DFT results

| Crystal | System | Theory | Remark | Log10 of the uptake rate on Ru(0001) over that on SiOCH (150 °C) | Log10 of the uptake rate on Ru(0001) over that on SiOCH (250 °C) | Log10 of the uptake rate on Ru(0001) over that on SiOCH (350 °C) |
|---|---|---|---|---|---|---|
| bare Ru(0001) versus methylated amorphous SiO2 (a model of SiOCH), with 2.8 Si-CH3 and 1.4 OH per nm² | initial uptake of RuO4 after the inhibitor acetic acid (100 Pa; a layer with a one-molecule gap in each cell wherever it stays, which leaves SiOCH with none), precursor at 10 Pa | transition-state theory on optB88-vdW//r²SCAN+rVV10 (no better than guessing on published processes) | r2SCAN+rVV10 missed its lab check on sticking probabilities; first steps on ideal surfaces, not a film's selectivity; one patch of a glass that a learned potential made; the slab may have a lower form; this approach missed its lab check on selectivity; uptake on Ru(0001) is rough; uptake on SiOCH may be too low | 12.0 | 10.5 | 9.5 |